When the As$_\text{Al}$ defect in rhombohedral perovskite LaAlO$_{3}$ is calculated with r²SCAN with HSE06 band edges (remark: a further charge may be stable), the q$_{max}$ (stable charge states) is 2 e and the lowest stable defect charge state is 0.00 e.
When the Ru$_\text{C}$ defect in diamond (C) is calculated with HSE06, the q$_{max}$ (stable charge states) is 1 e and the lowest stable defect charge state is -1 e.